Calculated properties

Compound & Case & Theory & Remark & Result \\
\hline
cubic yttria & silicon interstitial & r2SCAN with HSE06 band edges & a lower state may be missing & highest stable charge 4 e; lowest stable charge -2 e \\
saddle point of the gas-phase Si(OCH$_{3}$)$_{3}$(CH$_{2}$CH$_{2}$CH$_{3}$) + c-(OSiH$_{2}$OSiH$_{2}$OSiH$_{2}$) → Si(OCH$_{3}$)$_{2}$(CH$_{2}$CH$_{2}$CH$_{3}$)(OSiH$_{2}$OSiH$_{2}$OSiH$_{2}$OCH$_{3}$) reaction & singlet path, step 2 of 2; second reactant: a molecular model of a siloxane ring of three Si; surface modeled: silica & ωB97X-D3(BJ) & - & Si-O distance (longer bond that the reaction forms) 1.84 Å; Si-O Mayer bond order (longer bond that the reaction forms) 0.64 \\
the reaction CHNH* → HCN* + H* on Al-terminated θ-CuAl2(001) & - & optB88-vdW//rev-vdW-DF2 & the same calculation in rev-vdW-DF2 missed its lab check & activation barrier from the adsorbed reactant 1.58 eV \\
clean W(110) surface & reaction NMe3 → C3H8N* + H* (by C-H scission; NMe3 = trimethylamine), cell footprint 1.13 nm² & r2SCAN+rVV10 & - & C-H distance at the transition state (a bond that the reaction breaks) 1.46 Å; lower bound on the transition state's imaginary frequency 1076 cm-1; zero-point correction to the transition-state energy (relative to the separated reactants) -0.12 eV \\
the gas-phase ion-pair formation e⁻ + GeEt3Cl → GeEt3⁺ + Cl⁻ + e⁻ & - & ωB97M-V//ωB97X-D3(BJ) & not checked against measurements & thermochemical threshold energy at 0 K 6.98 eV \\
amorphous SiO2 with 4.1 OH per nm² & etch step (*O)2SiF2 + CHF3(g) → (*O)SiF3 + *OCHF2 (CHF3 breaking the Si-O back bond; once the site has reacted with 1 HF), at the Si that starts bonded to F at 1.57, F at 1.58, O at 1.60 and O at 1.61 Å, whose 1.61 Å bond breaks, 1.45 nm² cell & transition-state theory on rev-vdW-DF2//r2SCAN+rVV10 & r2SCAN+rVV10 missed its lab check on barriers; one patch of a glass that a learned potential made; one site of one small amorphous model; the saddle may be that of another motion; the surface is metastable, as it has a lower form & log10 of the rate of crossing the barrier in s⁻¹ (from the gas at 1 Torr, per free site, 25 °C) -31.7; log10 of the rate of crossing the barrier in s⁻¹ (from the gas at 1 Torr, per free site, 250 °C) -17.5; log10 of the rate of crossing the barrier in s⁻¹ (from the gas at 1 Torr, per free site, 600 °C) -9.8; log10 of the rate constant of crossing the barrier in s⁻¹ (from the adsorbed state, 25 °C) -26.3; log10 of the rate constant of crossing the barrier in s⁻¹ (from the adsorbed state, 250 °C) -10.1; log10 of the rate constant of crossing the barrier in s⁻¹ (from the adsorbed state, 600 °C) -1.4 \\
gas-phase reaction Ti(NEt2)4 + H2S → Ti(NEt2)3(SH) + HNEt2 & - & transition-state theory on r2SCAN-D4//PBE0-D3(BJ) & not checked against measurements; the barrier from the reactants' complex may be much higher & log10 of the rate per molecule in s⁻¹ under 100 Pa of the co-reactant (200 °C) 2.4; log10 of the rate per molecule in s⁻¹ under 100 Pa of the co-reactant (300 °C) 2.3; log10 of the rate per molecule in s⁻¹ under 100 Pa of the co-reactant (400 °C) 2.2 \\
gas-phase reaction Al(CH3CH(CH2)CH3)Cl2 → Al(CH3CHCH2)Cl2 + CH3 & - & r2SCAN-D4//PBE0-D3(BJ) & not checked against measurements & reaction enthalpy at 298 K 290.9 kJ/mol \\
cyclo[C(CHCH$_{3}$)CHCHCHCH]* → cyclo[C(CHCH$_{2}$)CHCHCHCH]* + H* on Ni-terminated δ-Ni$_{2}$Si(100) (axes b < a < c) & - & harmonic transition-state theory on r2SCAN+rVV10//rev-vdW-DF2 & the same calculation in rev-vdW-DF2 missed its lab check on barriers & log10 of the forward rate constant in s⁻¹ (200 °C) 6.4; log10 of the forward rate constant in s⁻¹ (300 °C) 7.5; log10 of the forward rate constant in s⁻¹ (400 °C) 8.3; log10 of the backward rate constant in s⁻¹ (300 °C, per site at unit coverages) 8.0; log10 of the reaction probability per collision from the gas (300 °C) 0.0 \\
gas-phase dissociative ionization e⁻ + Sn(dmamp)2 → Sn(dmamp)⁺ + dmamp + 2 e⁻ & dmamp: 1-dimethylamino-2-methyl-2-propoxo & PBE0-D3(BJ)//ωB97X-D3(BJ) & not checked against measurements & thermochemical threshold energy at 0 K 9.07 eV \\
single Y atom on suspended h-BN monolayer with a tetravacancy centred on one N whose 6 edge atoms are substituted by O & - & rev-vdW-DF2 on r2SCAN+rVV10 geometries & not checked against measurements; leaving the opening costs more & barrier to pass through the sheet from where it lands 0.29 eV \\
H-loss channel forming ZrHCl⁻ in DEA to gaseous ZrH$_{2}$Cl & - & CCSD(T)//ωB97X-D3(BJ) & not checked against measurements; a structure keeps a stray imaginary mode & thermochemical threshold energy at 0 K 1.95 eV \\
a-InGaZnO$_{4}$ (cooling rate 270 K/ps) & Zn atom (bonded to 5 O; to 4 O without the defect; 2.39 Å from the defect) at interstitial H (charge +1; as a hydroxyl; nearest metals Zn at 2.3 Å, Zn at 2.4 Å, Ga at 2.5 Å, Ga at 2.8 Å and In at 3.2 Å) & LAK on r2SCAN geometries & such values missed their lab check; a learned potential made the glass & quadrupole coupling C_Q of ⁶⁷Zn -16.6 MHz \\
diffusion of the pair of substitutional Ge and a vacancy on Si sites along the Σ5 (001) twist grain boundary in diamond-cubic Si & q = 0 & DFT-PBEsol & not checked against measurements & segregation energy from the same defect in bulk Si (negative if bound) -2.01 eV \\
Cd-doped GaN (P63mc, 6.25% of Ga sites substituted, 2.7×10²¹ cm⁻³) & host at its undoped r2SCAN lattice constants, with an ordered array of neutral impurities & DFT-r2SCAN & not checked against measurements & mean linear lattice strain if the cell were freed 0.733 %; lattice strain along c if the cell were freed 1.132 %; lattice strain perpendicular to c if the cell were freed 0.534 %; linear lattice strain per dopant density 2.67 Å³; calculated change in the band gap from the dopants' lattice strain alone -0.167 eV \\
two-quintuple-layer α-In$_{2}$Se$_{3}$ slab with stacking sequence AbBcA-BaCcB and both tetrahedral sides turned away from the van der Waals gap & vertical pressure P$_{z}$ = 1 GPa, site labels in bottom-up order, uppercase anions & HSE06-D3(BJ) on r2SCAN+rVV10 geometries & not checked against measurements; a layer's own planes slip at some shifts, so it may keep its form only by symmetry & electrostatic potential step (vacuum above minus below) 21.2 mV \\
abstraction SiH$_{2}$Cl$_{2}$(g) + SiCl$_{3}$(g) → SiH$_{2}$Cl(g) + SiCl$_{4}$(g) & - & PBE0-D3(BJ)//ωB97X-D3(BJ) & the same calculation in ωB97M-V missed its lab check on activation energies & activation enthalpy at 298 K (from separated reactants, doublet path) 58.6 kJ/mol \\
the reaction SiHN(C(CH3)(NCH(CH3)2))(CH(CH3)2)* → iPr-amd* + SiH* on Co(0001) & iPr-amd: N,N'-diisopropylacetamidinate & optB88-vdW//rev-vdW-DF2 & not checked against measurements & reaction energy (each species adsorbed separately) -0.07 eV \\
gas-phase silylation reaction HfI$_{4}$ + SiH$_{4}$ → Hf(SiH$_{3}$)I$_{3}$ + HI & - & ωB97M-V//ωB97X-D3(BJ) & not checked against measurements & reaction enthalpy at 298 K 186.6 kJ/mol; Gibbs energy of reaction at 100 °C and 1 bar 175.3 kJ/mol; Gibbs energy of reaction at 200 °C and 1 bar 172.1 kJ/mol; Gibbs energy of reaction at 300 °C and 1 bar 168.6 kJ/mol; Gibbs energy of reaction at 400 °C and 1 bar 165.0 kJ/mol \\
polar Pca2₁ Hf$_{0.5}$Zr$_{0.5}$O$_{2}$ containing Mg on 3.12% of cation sites together with compensating O-site vacancies on 1.56% of O sites & (001) film, -2% biaxial strain, Zr$_{16}$Hf$_{15}$MgO$_{63}$ SQS cell, single domain, axis 1 = long axis, axis 3 ∥ P (fluorite reference) & r2SCAN+rVV10 & not checked against measurements & elastic constant C44 89 GPa; elastic constant C55 96 GPa; elastic constant C66 139 GPa \\
gas-phase reaction SiH3OCH(CH2N(CH3)2)(CH3) → SiH3OC(CH2)(CH3) + HN(CH3)2 & - & CCSD(T)//PBE0-D3(BJ) & not checked against measurements & reaction enthalpy at 298 K 69.5 kJ/mol \\
AlMe2(OiPr) adsorbed on bare CoSi2(111), ending in a Si-Co-Si trilayer & coverage 0.91 per nm², intact & rev-vdW-DF2 & not checked against measurements; counts from the monomer, though the vapour can be largely dimers; at best metastable, as a reacted form is lower in r2SCAN+rVV10 & adsorption energy (negative if bound) -2.09 eV \\
gaseous hafnium tetrachloride (HfCl4) & Cl atom (bonded to Hf; one of 4 alike), isolated molecule & PBEsol ΔSCF on r2SCAN+rVV10 geometries & its lab check passed, but lacked some of these elements & core-level Cl 2p3/2 binding energy (from the vacuum level, calibrated to one measured line) 206.14 eV; core-level Cl 2p3/2 binding-energy shift (relative to Cl bonded to H in gaseous HCl) -1.25 eV \\
the reaction PtCl2(CO)2(g) + 4 SiH3Cl(g) → PtSi(s) + 3 SiCl2(g) + 2 CO(g) + 6 H2(g) & - & RPBE//rev-vdW-DF2 & this method missed its lab check, putting depositions too far uphill & electronic reaction energy 2.43 eV; reaction free energy with each gas at 1 bar (200 °C) -1.62 eV; reaction free energy with each gas at 1 bar (300 °C) -2.37 eV; reaction free energy with each gas at 1 bar (400 °C) -3.13 eV \\